First-principles data

rev-vdW-DF2 run on MoSe2, sheet, 180°-twisted bilayer, Se-on-Se stacking finished: ionization potential = 5.5 eV
PW91 run on PdNiCo2GeSi3 (Pm, monoclinic), 2:2 superlattice finished: density of states within about 0.4 eV of the Fermi level = 0.330 states/eV per atom
GFN1-xTB (tight binding) run on Al2GaInP4 (Pm, monoclinic), 1:1 superlattice finished: volume = 23 Å³ per atom
PBE+D3(BJ) run on WSeTe, sheet, two layers, parallel, Te over W finished: lattice constant a = 3.395 Å, mean distance to the nearest neighbour = 2.607 Å, height between the outermost atoms = 10.20 Å, spacing of the two layers' centres = 6.687 Å